DFT results

r2SCAN+D4 run on CaZnSi2N4 (space group I-4) finished: volume = 11.1 Å³/atom
LDA run on YHBrI (space group P63mc) finished: formation energy = -1.86 eV/atom